At the vdW-DF2 level, SnPb5Si4Ge2 (Cm) (remark: doubtful: it includes the strain energy of another functional's geometry) shows an energy of mixing ΔE_mix (reference states: Sn3Si2Ge and Pb3Si2Ge, both in space group Imm2) of 13.74 meV atom⁻¹.